Computed values

RPBE predicts that a Si dangling bond (backed by three Si, a model of the Pb1 centre) near the interface of SiO₂/Si(001) (0.6 Å into the Si from interface 2, total charge 0, reaction: Si-H + H2S → Si-SH + H2) (remark: one path at one site in one model; the reactants have a lower arrangement; not checked against measurements) has an initial-state energy relative to the isolated neutral passivated site and gas-phase H₂S of 1.96 eV. DFT (r2SCAN) predicts that N_2O≡Si dangling bond near the Si(001)/Si₄O₅N₂ interface (1.9 Å into the amorphous Si4O5N2 from interface 1, total charge 0, reaction: Si-H + H2S → Si-SH + H2) (remark: one path at one site in one model; an end point may not be fully relaxed; not checked against measurements) has an initial-state energy relative to the isolated neutral passivated site and gas-phase H₂S of -0.05 eV and an energy of the transition state with respect to a lone neutral passivated site and a free H₂S molecule of 2.16 eV.